DFT results

AlSc (Pm-3m), Fe-on-Al substitution (Fe_Al), element-rich limits at μ_i = μ_i(pure element) or where a vacancy formation energy reaches zero, other compounds neglected
functional: RPBE on r²SCAN geometries
remark: not checked against measurements
Fe impurity formation energy in the Sc-rich limit, referenced to bulk Fe: -0.45 eV
Fe impurity formation energy in the Al-rich limit, referenced to bulk Fe: 0.41 eV

wurtzite AlN, complex of a Zr-on-Al substitution and a Si-on-Al substitution (Zr_Al–Si_Al), charge 0, spin 1, about C1 symmetry, nucleus: Al with 4 N at 1.83 to 1.90 Å, 3.21 Å from the atom with the most spin
functional: HSE
remark: the isotropic part lacks core polarization
smallest-magnitude principal component of A(²⁷Al): 12.8 MHz
intermediate-magnitude principal component of A(²⁷Al): 13.9 MHz
principal ²⁷Al hyperfine coupling of largest magnitude: 15.6 MHz

dissociation of adsorbed MoBr4 into MoBr3* and Br* on Si-terminated MoSi2(112) (tetragonal phase) bearing 6.5 CH3 per nm², periodic surface cell of 1.24 square nanometres
functional: rev-vdW-DF2
remark: this method missed its lab check on clean surfaces' barriers; the surface itself rearranges; the layer rearranges into a higher form than its reference, and a lower one may exist; an adsorbed state may be short-lived; the layer has a lower arrangement that the search missed; may include a further rebuilding of the surface
activation energy (E_a) relative to the adsorbed reactant state: 0.72 eV

clean copper (100) surface, ordered monolayer of the thiol C6H5F9S (R-SH → RS* + ½ H2, R = 1H,1H,2H,2H-perfluorohexyl), surface density 2.25 molecules per nm², 1 in each cell
functional: rev-vdW-DF2
remark: this kind of calculation missed its lab check; without the metal adatoms that real thiolates bind; such changes were mostly too negative
work function shift relative to the uncoated surface: -0.63 eV

the reaction N2H4* → 2 NH2* on Ir(211) precovered with 1.6 hfac per nm², 1.82 nm² cell, hfac: hexafluoroacetylacetonate
functional: optB88-vdW//rev-vdW-DF2
remark: the same calculation in rev-vdW-DF2 missed its lab check on clean surfaces' barriers
activation energy (E_a) relative to the adsorbed reactant state: 0.24 eV
reverse activation energy relative to the separately adsorbed products: 2.19 eV

monoclinic ZrO2 (P21/c), Mo-on-Zr substitution (Mo_Zr), charge +1, spin 1/2, about C1 symmetry, nucleus: O with 1 Mo at 2.03 Å and 3 Zr at 2.20 to 2.33 Å, 2.03 Å from the atom with the most spin
functional: HSE
smallest-magnitude principal value of the ¹⁷O hyperfine tensor: 3.25 MHz
¹⁷O principal hyperfine coupling constant (middle by magnitude): 6.48 MHz
largest-magnitude principal value of the ¹⁷O hyperfine tensor: -6.62 MHz
core contribution to the ¹⁷O Fermi contact term: 0.51 MHz

CCHCHCHC* → CCHCHCC* + H* on the Si-terminated Mo5Si3(110) surface
functional: harmonic transition-state theory on optB88-vdW//rev-vdW-DF2
remark: the same calculation in rev-vdW-DF2 missed its lab check on barriers; the barrier may be too low, as DFT didn't follow the whole path; a much lower path may exist
log10(k_1/s⁻¹), forward step, T = 200 °C: -0.4
log10(k_1/s⁻¹), forward step, T = 300 °C: 2.2
log10(k_1/s⁻¹), forward step, T = 400 °C: 4.0
log10 of the site-normalized backward rate constant in s⁻¹ at unit coverages, 300 °C: 3.9

hydroxylated α-Al2O3(0001) surface with 5.1 terminal and 5.1 bridging OH groups per nm², N atom (in C9H24HfN3; bonded to 2 C and Hf; one of 3 alike) of the adsorbed product of the step O-H* + Hf(NEtMe)4 → O-Hf(NEtMe)3* + HNEtMe, surface concentration Γ = 0.73 nm⁻²
functional: r²SCAN ΔSCF on r²SCAN+rVV10 geometries
remark: its lab check passed, but had no case like this; the product may have lower forms
N 1s BE (vs. E_vac of the adsorbate-free surface, one-point calibration to experiment): 402.45 eV

non-crystalline In–Ga–Zn oxide with [In]:[Ga]:[Zn] = 3:1:2, O atom (of a hydroxyl; neighbours Zn at 2.08 Å (which has 5 O), In at 2.16 Å (6 O); H at 0.976 Å; 0.98 Å from the defect) at interstitial H (charge +1; as a hydroxyl; nearest metals In at 2.4 Å, In at 2.4 Å, Ga at 2.4 Å, Zn at 2.6 Å and Zn at 3.2 Å)
functional: r²SCAN
remark: not checked against measurements; a learned potential made the glass; without the cell's charged background, about 0.2 eV higher per unit of positive charge; with the core hole its sign may differ
initial-state O 1s core-level binding energy shift relative to the O average in the defect-free film: 0.34 eV
initial-state O 1s core-level binding energy shift relative to the same atom in the defect-free structure: 1.26 eV

gas-phase oxidative addition Ir(acac)(cod) + N2H4 → Ir(acac)(NH2)2(cod), acac: acetylacetonate, cod: 1,5-cyclooctadiene
functional: ωB97X-D3(BJ)
Hirshfeld atomic charge on iridium in reactant 1: 0.20 e
bond length r(N–N) for the reacting bond of reactant 2: 1.42 angstrom
Mayer bond order for the N-N bond of the second reactant that undergoes reaction: 1.08
N Hirshfeld charge (reaction site, second reactant): -0.23 e

CuAu-type GaInAs2, In antisite on the As site (In_As), In and Ga in alternate (001) planes (the real alloy is mostly random), charge +2, atom: As with 2 Ga at 2.50 to 2.51 Å and 2 In at 2.62 to 2.69 Å, 4.1 Å from the defect
functional: HSE06 ΔSCF on r²SCAN geometries
remark: such values missed their lab check; the ground state's spin is unsure; one k-point can split like atoms by about 0.3 eV
As 3d XPS chemical shift relative to the defect-free host: 0.56 eV

amorphous InGaZnO4 (cooled at 270 K/ps), O atom (bonded to 2 In and 2 Ga; 3.61 Å from the defect) at an O vacancy with one H 4.0 Å away (charge +1; as H on metal; the missing O was bonded to 1 In and 2 Zn; the metals nearest to the vacant site are Zn at 1.8 Å, In at 2.2 Å, Zn at 2.3 Å, In at 2.8 Å and Ga at 3.1 Å)
functional: r²SCAN
remark: such values missed their lab check; a learned potential made the glass; includes a lasting rearrangement of the glass
¹⁷O quadrupolar coupling constant C_Q: 1.74 MHz
electric-field-gradient (EFG) asymmetry η: 0.68